Simulation summary

r²SCAN+U predicts that rhombohedral Zn2MnNpO6 in R-3, No. 148 has an electron effective mass of 3.20 m_0.

r²SCAN+U gives orthorhombic GaVO3 in Pnma, No. 62 a mean atomic volume of 9.9 Å^3/atom.

r²SCAN+rVV10 predicts that CaN2F2 in C2/m has a ⟨q_Bader⟩(Ca) of 1.68 e, a ⟨q_Bader⟩(N) of 0.00 e and a ⟨q_Bader⟩(F) of -0.84 e.

r2SCAN predicts that hexagonal Sc4C2BiS in P-6m2, No. 187 has a Sc 3d partial density of states at the Fermi level per eV per Sc atom of 0.32, a C 2p partial density of states at the Fermi level per eV per C atom of 0.014, a Bi 6s partial density of states at the Fermi level per eV per Bi atom of 0.011, a Bi 6p partial density of states at the Fermi level per eV per Bi atom of 0.23 and a S 3p partial density of states at the Fermi level per eV per S atom of 0.018.